Simulation summary

AlAu6Pd12 (No. 148) / DFT-r2SCAN / average Bader charge of Pd: -0.09 e / average Bader charge of Au: -0.11 e / average Bader charge of Al: 1.77 e